KGdCuO<sub>3</sub> (C2/m), temperature: 300, mass of: K, mass: 132.9 by Boltzmann equation in r²SCAN+U, with K's mass set to 132.9 (remark: without scattering by spins) => lattice thermal conductivity along b at 300 K by the Boltzmann equation in r2SCAN+U, with one element's mass changed 6.55 W/(m K), lattice thermal conductivity along c at 300 K by the Boltzmann equation in r2SCAN+U, with one element's mass changed 2.43 W/(m K)
TaNi<sub>4</sub>Al<sub>3</sub> (Im-3m) by r²SCAN, Reuss's bound at 300 K => Reuss bulk modulus at 300 K by r2SCAN 181.2 GPa
CaCd<sub>3</sub>Se<sub>4</sub> (P-43m) by r²SCAN+rVV10 => calculated band gap 1.62 eV
Ga8O5(BO4)(BO3)3 (Cm) by r2SCAN => lattice thermal conductivity along a at 300 K by the Boltzmann equation in r2SCAN 4.73 W/(m K), lattice thermal conductivity along b at 300 K by the Boltzmann equation in r2SCAN 7.26 W/(m K), lattice thermal conductivity along c at 300 K by the Boltzmann equation in r2SCAN 4.36 W/(m K), free path beyond which half of the heat is carried at 300 K by the Boltzmann equation in r2SCAN 52.8 nm, mean lattice thermal conductivity with one isotope of each element at 300 K by the Boltzmann equation in r2SCAN 5.36 W/(m K), share of the heat-carrying phonons' scattering that is by four-phonon collisions at 300 K by the Boltzmann equation in r2SCAN 7.3 %
diphosphorus trisulfide (Pnma), (610) facet by r²SCAN+rVV10 => ionization energy 5.49 eV
Sc3MoN4 (P2/c) by HSE06 => calculated band gap 1.28 eV
CsLuCdTe<sub>3</sub> (Cmcm) by Boltzmann equation in r²SCAN => share of the lattice thermal conductivity that is tunnelling between modes at 300 K by the Boltzmann equation in r2SCAN 7.86 %, ratio of the best direction's lattice thermal conductivity to the worst's at 300 K by the Boltzmann equation in r2SCAN 4.07, lattice thermal conductivity in its worst direction at 300 K by the Boltzmann equation in r2SCAN 0.33 W/(m K), mean width of the phonons, as a share of their frequency, at 300 K by the Boltzmann equation in r2SCAN 2.47 %, mean lattice thermal conductivity in r2SCAN at 300 K 0.835 W/(m K)
ordered Ge<sub>0.25</sub>Si<sub>0.75</sub>O<sub>2</sub> (Immm), (010) facet by r2SCAN => ionization energy 8.09 eV
CrNi6Ga (P4/mmm) by r2SCAN => bulk modulus 201 GPa
scandium monocarbide (Pnma) by isotropic Eliashberg theory in r²SCAN => superconducting temperature by isotropic Eliashberg theory 1.0 K
HgTi(AsO4)2 (C2/m), (10-1) surface by r2SCAN => surface energy 0.49 J/m²
KGdO2 (R-3m) by r2SCAN => formation energy -2.92 eV per atom
potassium strontium orthophosphate (Pnma) by r²SCAN+rVV10 => density 3.82 g/cm³, energy above competing phases -40 meV/atom, cohesive energy 5.51 eV/atom
In<sub>2</sub>GeS (I-42d) by r2SCAN => density 4.99 g/cm³, energy above competing phases 16 meV/atom, cohesive energy 3.25 eV/atom
PbFCl-type zirconium oxide sulfide by HSE06 with spin-orbit coupling where it matters, averaged at 300 K, over all directions => mean hole mass in HSE06 0.60 mₑ
NaSb (P2<sub>1</sub>/c) by r2SCAN => shear modulus 11 GPa, Young's modulus 28 GPa
Na<sub>2</sub>Mn<sub>3</sub>O<sub>7</sub> (P-1) by r2SCAN => formation energy -2.06 eV per atom
ScHf3 (Pm-3m) by r2SCAN => root-mean-square Fermi velocity 3.05 10⁵ m/s, plasma frequency along a 4.25 eV, plasma frequency along b 4.25 eV, plasma frequency along c 4.25 eV
protactinium diantimonide (P4/nmm) by r²SCAN+rVV10 (remark: the magnetic order is undecided) => largest atomic moment 0.34 μB, magnetisation 0.00 T, size of the spin polarisation at Fermi level 0.00 %, lead of parallel spins over the best other order -1 meV per magnetic atom
TiAsTe (Immm) by r²SCAN+rVV10 => magnetic moment 0.00 μB per atom
La<sub>3</sub>Nb<sub>8</sub>O<sub>24</sub> (C2/m) by r2SCAN => formation energy -3.15 eV per atom
CdBeS<sub>2</sub> (Pna2<sub>1</sub>) by HSE06 => calculated least direct gap 3.64 eV, calculated band gap with spin-orbit coupling 3.62 eV
SrCaTl (Pnma) by PBEsol => formation energy -0.38 eV per atom
LaZnSbO (P4/nmm) by r2SCAN => lattice thermal conductivity along a at 300 K by the Boltzmann equation in r2SCAN 4.80 W/(m K), lattice thermal conductivity along b at 300 K by the Boltzmann equation in r2SCAN 4.80 W/(m K), lattice thermal conductivity along c at 300 K by the Boltzmann equation in r2SCAN 1.44 W/(m K), free path beyond which half of the heat is carried at 300 K by the Boltzmann equation in r2SCAN 15.1 nm, mean lattice thermal conductivity with one isotope of each element at 300 K by the Boltzmann equation in r2SCAN 3.70 W/(m K), share of the heat-carrying phonons' scattering that is by four-phonon collisions at 300 K by the Boltzmann equation in r2SCAN 12.5 %
CdI2-type hafnium(IV) selenide, temperature: 300 by HSE06+D3 => lattice thermal conductivity along c at 300 K by the Boltzmann equation in HSE06 3.18 W/(m K)
indium(II) selenide (I4/mmm), (211) facet by r2SCAN => surface energy 0.22 J/m²
CdGa<sub>9</sub>Sb<sub>9</sub>Se (R3m) by r2SCAN => calculated Kane energy of the transition across the least direct gap 1.84 eV
K<sub>2</sub>GeSe<sub>4</sub> (P2<sub>1</sub>/c) by r²SCAN+rVV10 => volume 29.7 Å³ per atom
NaLuTi2O6 (Pmn21) by r2SCAN => magnetic moment 0.00 μB per atom
Zr<sub>2</sub>NiSi (P2<sub>1</sub>/m) by r²SCAN, harmonic => lowest optical phonon at Γ (negative if imaginary) by r2SCAN 108 cm⁻¹, highest phonon at Γ without the LO shift by r2SCAN 350 cm⁻¹, lowest phonon among the waves that double the cell (negative if imaginary) by r2SCAN 66 cm⁻¹, most imaginary phonon (negative, or 0 if there is none) by r2SCAN 0 cm⁻¹, top of the phonon spectrum by r2SCAN 353 cm⁻¹, mean phonon frequency by r2SCAN 192 cm⁻¹
CdSn<sub>2</sub>As<sub>2</sub> (R-3m), (10-14) facet by r²SCAN+rVV10 => surface energy 0.56 J/m²
Ti<sub>4</sub>V<sub>3</sub> (R-3m), (11-20) facet by PBEsol => surface energy 2.16 J/m²